{"formula": "CsBrCl3", "sg": "I4/mmm, tetragonal", "xc": "r2SCAN+rVV10", "volume [Å³/atom]": 32.9}